First-principles data

Ir2CoMgB (space group P4/mmm) by DFT-PBEsol (remark: without LO-TO splitting) => highest optical phonon frequency at Γ 691 1/cm
In2LaCsCl6 (space group R3) by DFT-PBEsol => θD from elastic constants 78.72 K
Al2SbP (space group I-42d) by DD-PBE0 => strong-absorption onset (α = 10 μm⁻¹) 2.810 eV, reflectance at 589 nm 29.43 %, refractive index n (λ = 589 nm) 3.366, imaginary part of the refractive index at 589 nm 0.125, refractive index n (λ = 193 nm) 1.327, imaginary part of the refractive index at 193 nm 2.599
Ti3ZrHf4O4 (space group Cm), +0.8% biaxial strain in the (010) plane by MACE-MPA-0 (machine-learned potential) => elastic strain energy 1.690 meV per atom, average in-plane normal stress (+ tensile, − compressive) 2.327 GPa